Simulation summary

NaRuF6 (P312, no. 149) was studied in GW (G0W0 from HSE06), where its calculated energy band gap equals 6.44 eV.